We ran r²SCAN on In2TeS (Fmmm) (+1% biaxial strain in the (001) plane, other dimensions held) and found that its strain-induced change in total energy is 1.121 meV/atom and its mean in-plane stress (negative in compression) is 0.641 GPa.

When Ba2TiRuO6 (P4/mmm, no. 123) (-1.5% (001) biaxial strain) is calculated with PET-OMat-S (machine-learned potential), the strain-induced change in total energy is 5.778 meV/atom and the mean in-plane stress (negative in compression) is -4.869 GPa.

When SrInGe (Pnma, no. 62) (+3% [100] uniaxial strain, lateral dimensions fixed) is calculated with MACE-MPA-0 (machine-learned potential), the strain-induced change in total energy is 4.427 meV/atom and the uniaxial stress σ (positive in tension) is 1.640 GPa.

When body-centered tetragonal tin (I4/mmm, no. 139) (-3.6% [100] uniaxial strain, lateral dimensions fixed) is calculated with r²SCAN (remark: doubtful), the strain-induced change in total energy is 7.721 meV/atom.